| crystal | symmetry | case | functional | remark | defect formation energy [eV] |
|---|---|---|---|---|---|
| ZnCaBaTe3 | Cmcm, no. 63 | neutral V_Ba, 36-atom cell, chemical potentials of the pure elements | GAM | doubtful: it includes the strain energy of another functional's geometry | 4.13 |
| AlNbO4 | C2/c | neutral H interstitial, 24-atom cell, from the pure elements | r2SCAN | - | 0.96 |
| Nb3In | P4/mmm | neutral Nb vacancy (14-fold site), 32-atom cell, Nb-rich | SOGGA | doubtful: it includes the strain energy of another functional's geometry | 3.43 |
| Al5GaN4P2 | P3m1, no. 156 | neutral V_N (site 1 of 4), 36-atom cell, chemical potentials of the pure elements | PBEsol | - | 4.94 |
| ordered Ba0.5Sr0.5Te | R-3m, no. 166 | neutral Ba_i, 28-atom cell, chemical potentials of the pure elements | r2SCAN+rVV10 | doubtful | 2.54 |
| RhFeBaAs2 | I-4m2, no. 119 | neutral Rh_As, 25-atom cell, chemical potentials of the pure elements | PBEsol | doubtful | 2.31 |
| PdIrHfSc | F-43m, no. 216 | neutral Hf_Ir, 32-atom cell, chemical potentials of the pure elements | r2SCAN+D3(BJ) | - | 3.78 |
| AlIrRuMo5 | Pmm2, no. 25 | neutral V_Ir, 32-atom cell, chemical potentials of the pure elements | rev-vdW-DF2 | doubtful: it includes the strain energy of another functional's geometry | 3.71 |
| Sn5La8Te | I-4, no. 82 | neutral V_Sn (site 2 of 2), 28-atom cell, chemical potentials of the pure elements | PBEsol | - | 3.00 |
| NbZr4C5 | R-3m, no. 166 | neutral V_Zr (site 1 of 2), 30-atom cell, chemical potentials of the pure elements | MACE-MPA-0 (machine-learned potential) | - | 7.25 |
| CaNi5Al7 | Imm2 | neutral Al-on-Ni antisite (next to 6 Al and 4 Ni), 26-atom cell, from the pure elements | PBEsol | - | -0.14 |
| Au3Ba2 | R-3m, no. 166 | neutral O_i, Au-rich limit, 35-atom supercell | PBEsol | - | -3.18 |